Computed values

| Compound | Symmetry | System | Method | Remark | Result |
|---|---|---|---|---|---|
| 2H-MoS2 | P63/mmc | O on S's site next to interstitial H, 2H polytype, at the measured lattice, charge +1, atom: S with 3 Mo at 2.39 to 2.41 Å, 4.2 Å from the defect | r²SCAN ΔSCF | such values missed their lab check, which had only other elements | S 2p core-level binding energy shift from the defect-free crystal 0.43 eV; initial-state component of the sulfur 2p XPS chemical shift, referenced to the defect-free host 0.43 eV; final-state contribution to the S 2p core-level shift relative to the perfect crystal 0.00 eV |
| diamond cubic Si | Fd-3m | S on Si's site next to Se on Si's site, charge +2, atom: S with 3 Si at 2.28 to 2.29 Å, part of the defect | HSE06 ΔSCF on r²SCAN geometries | such values missed their lab check, which had only other elements; one k-point can split like atoms by about 0.3 eV; less sure, as charge may have moved towards the hole | S 2p core-level binding energy shift relative to substitutional S on the Si site in charge state 0 0.59 eV |